Calculated properties

[r²SCAN+rVV10] clean (-111)-oriented monoclinic ZrO2 surface, O atom (bonded to C; one of 3 alike) of intact adsorbed Mo(CO)6, adsorbed at an areal density of 0.75/nm²: bond length d(O-C) = 1.14 Å, vertical position with respect to the top non-H surface atom prior to adsorption = 2.8 Å
[r²SCAN+rVV10] (111)-oriented CoSi2 with a bare surface ending in the atomic planes Si, Co, Si, O atom (bonded to C, and to Si of the surface) of intact adsorbed Mo(CO)6, adsorbed at an areal density of 0.91/nm² (remark: at best metastable, as a reacted form is lower): bond length d(O-C) = 1.28 Å, d(O–Si_surf) = 1.80 Å, vertical position with respect to the top non-H surface atom prior to adsorption = 1.7 Å
[r²SCAN+rVV10] bare Si(100), with buckled dimers (p(2×2)), O atom (in C6H15O3Si; bonded to C and Si, and to Si of the surface) of reacted Si(OEt)4 (split into C6H15O3Si (on Si) and C2H5O (on Si)), coverage 0.85 per nm² (remark: other products may be lower): bond length d(O-C) = 1.50 Å, bond length d(O-Si) = 1.73 Å, d(O–Si_surf) = 1.83 Å, vertical position with respect to the top non-H surface atom prior to adsorption = 1.3 Å
[r²SCAN+rVV10] gaseous tetramethoxotin (Sn(OMe)4), O atom (bonded to C and Sn; one of 4 alike), molecule in isolation: bond length d(O-C) = 1.43 Å, bond length d(O-Sn) = 1.95 Å
[r²SCAN+rVV10] hydroxyl-terminated α-Al2O3(0001) at a bridging OH coverage of 15.3 nm⁻², O atom (in a molecule with no bond to the surface; bonded to C; accepting 2 H bonds from O) of intact adsorbed acetic acid, adsorbed at an areal density of 0.73/nm²: bond length d(O-C) = 1.23 Å, closest H···acceptor contact distance in hydrogen bonds received from O–H groups = 1.95 Å, vertical position with respect to the top non-H surface atom prior to adsorption = 2.5 Å
[r²SCAN+rVV10] amorphous SiO2 with 4.1 OH per nm², O atom (in C3H6O; bonded to C, and to Si of the surface; accepting an H bond from O) of reacted acetone (inserted into a surface Si-O bond), coverage 0.69 per nm² (remark: one small patch, and a learned potential made the glass; the surface is metastable, as it has a lower form; other products may be lower): bond length d(O-C) = 1.44 Å, d(O–Si_surf) = 1.63 Å, H···acceptor distance of the hydrogen bond accepted from O = 1.82 Å, vertical position with respect to the top non-H surface atom prior to adsorption = -0.9 Å
[r²SCAN+rVV10] Ir(111), with a quarter layer of O in fcc hollows (2×2), O atom (bonded to C, and to Ir of the surface) of intact adsorbed hexafluoroacetylacetone (enol), coverage 0.98 per nm² (remark: a bond of the surface opens): bond length d(O-C) = 1.24 Å, d(O–Ir_surf) = 2.14 Å, vertical position with respect to the top non-H surface atom prior to adsorption = 0.9 Å
[r²SCAN+rVV10] pristine copper (111) substrate, O atom (bonded to C and Si) of intact adsorbed Si(nPr)(OMe)3, adsorbed at an areal density of 0.67/nm²: bond length d(O-C) = 1.43 Å, bond length d(O-Si) = 1.62 Å, vertical position with respect to the top non-H surface atom prior to adsorption = 4.4 Å
[r²SCAN+rVV10] fully H-covered 4H-SiC(0001) (one adatom on each surface Si site), O atom (bonded to C and Si of the surface) of adsorbed atomic O, adsorbed at an areal density of 1.02/nm² (remark: at best metastable, as a reacted form is lower; a bond of the surface opens): d(O–C_surf) = 1.48 Å, d(O–Si_surf) = 1.61 Å, vertical position with respect to the top non-H surface atom prior to adsorption = 0.6 Å
[r²SCAN+rVV10] pristine ruthenium (0001) substrate, O atom (bonded to C and Si, and to Ru of the surface; one of 3 alike) of intact adsorbed Si(OEt)4, adsorbed at an areal density of 0.99/nm²: bond length d(O-C) = 1.46 Å, bond length d(O-Si) = 1.64 Å, d(O–Ru_surf) = 2.32 Å, vertical position with respect to the top non-H surface atom prior to adsorption = 2.3 Å
[r²SCAN+rVV10] bare C54-TiSi2(001), O atom (bonded to C, and to Si and Ti of the surface) of intact adsorbed EtCOOH, coverage 0.64 per nm² (remark: the thin slab distorts; the surface is metastable, as it has a lower form; a bond of the surface opens): bond length d(O-C) = 1.42 Å, d(O–Si_surf) = 1.82 Å, d(O–Ti_surf) = 2.32 Å, vertical position with respect to the top non-H surface atom prior to adsorption = 1.5 Å
[r²SCAN+rVV10] clean anatase TiO2(101), O atom (bonded to C, and to Ti of the surface) of intact adsorbed HCOOH, adsorbed at an areal density of 0.86/nm²: bond length d(O-C) = 1.23 Å, d(O–Ti_surf) = 2.12 Å, vertical position with respect to the top non-H surface atom prior to adsorption = 1.3 Å
[r²SCAN+rVV10] bare non-crystalline InGaZnO4, O atom (in CHO2; bonded to C, and to In of the surface) of reacted HCOOH (split into CHO2 (on In and Zn) and H (on O)), adsorbed at an areal density of 0.86/nm² (remark: one small patch, and a learned potential made the glass; other products may be lower): bond length d(O-C) = 1.25 Å, d(O–In_surf) = 2.20 Å, vertical position with respect to the top non-H surface atom prior to adsorption = 0.4 Å
[r²SCAN+rVV10] NH2/NH-terminated a-Si3N4 (4.3 NH2 nm⁻², 4.3 NH nm⁻²), O atom (in C6MoO6; bonded to C; 5.1 Å above the adsorbate-free surface's top heavy atom) of reacted Mo(CO)6 (turned into C6H2MoNO6 (with NH2 from the slab, on Si)), adsorbed at an areal density of 0.86/nm² (remark: one small patch, and a learned potential made the glass; the surface is metastable, as it has a lower form; other products may be lower): bond length d(O-C) = 1.15 Å
[r²SCAN+rVV10] Mo(110)-(2×1) with 0.5 ML of O in threefold hollow sites, O atom (bonded to C, and to Mo of the surface) of intact adsorbed tricarbonyl(1,3-cyclohexadiene)ruthenium, adsorbed at an areal density of 0.89/nm² (remark: at best metastable, as a reacted form is lower): bond length d(O-C) = 1.23 Å, d(O–Mo_surf) = 2.23 Å, vertical position with respect to the top non-H surface atom prior to adsorption = 1.1 Å
[r²SCAN+rVV10] gaseous isopropoxodimethylaluminium (AlMe2(OiPr)), O atom (bonded to C and Al), molecule in isolation: bond length d(O-C) = 1.42 Å, bond length d(O-Al) = 1.70 Å
[r²SCAN+rVV10] gaseous hexafluoroacetylacetone (enol) (Hhfac), O atom (bonded to C; accepting an H bond from O), isolated molecule: bond length d(O-C) = 1.23 Å, H···acceptor distance of the hydrogen bond accepted from O = 1.60 Å
[r²SCAN+rVV10] bare RuAl(110) surface, O atom (bonded to C, and to Al and Ru of the surface) of intact adsorbed HCHO, adsorbed at an areal density of 1.00/nm²: bond length d(O-C) = 1.37 Å, d(O–Al_surf) = 1.89 Å, d(O–Ru_surf) = 2.24 Å, vertical position with respect to the top non-H surface atom prior to adsorption = 1.6 Å
[r²SCAN+rVV10] bare W(110), O atom (bonded to C, and to W of the surface; accepting an H bond from O) of intact adsorbed acetylacetone (enol), coverage 0.88 per nm²: bond length d(O-C) = 1.39 Å, d(O–W_surf) = 2.01 Å, H···acceptor distance of the hydrogen bond accepted from O = 1.65 Å, vertical position with respect to the top non-H surface atom prior to adsorption = 2.1 Å
[r²SCAN+rVV10] gaseous triethoxoaluminium (Al(OEt)3), O atom (bonded to C and Al; one of 3 alike), molecule in isolation: bond length d(O-C) = 1.41 Å, bond length d(O-Al) = 1.68 Å
[r²SCAN+rVV10] bare NiAl(110) surface, O atom (in C5O5W; bonded to C, and to Al of the surface) of reacted W(CO)6 (split into C5O5W (on Al and Ni) and CO (on Ni)), adsorbed at an areal density of 1.08/nm² (remark: other products may be lower): bond length d(O-C) = 1.23 Å, d(O–Al_surf) = 1.97 Å, vertical position with respect to the top non-H surface atom prior to adsorption = 2.0 Å
[r²SCAN+rVV10] bare TiN(100) surface, O atom (bonded to C, and to Ti of the surface) of intact adsorbed CF3COOH, adsorbed at an areal density of 0.86/nm² (remark: at best metastable, as a reacted form is lower): bond length d(O-C) = 1.32 Å, d(O–Ti_surf) = 2.03 Å, vertical position with respect to the top non-H surface atom prior to adsorption = 1.9 Å
[r²SCAN+rVV10] bare, unpassivated NiSi(010) (space group No. 62, Pnma setting, b shortest), O atom (in C5CrO5; bonded to C, and to Si of the surface) of reacted Cr(CO)6 (split into C5CrO5 (on Ni and Si) and CO (on Ni)), adsorbed at an areal density of 0.89/nm² (remark: the thin slab distorts; the surface is metastable, as it has a lower form; other products may be lower): bond length d(O-C) = 1.21 Å, d(O–Si_surf) = 1.88 Å, vertical position with respect to the top non-H surface atom prior to adsorption = 1.6 Å
[r²SCAN+rVV10] gaseous propionic acid (EtCOOH), O atom (bonded to C), molecule in isolation: bond length d(O-C) = 1.20 Å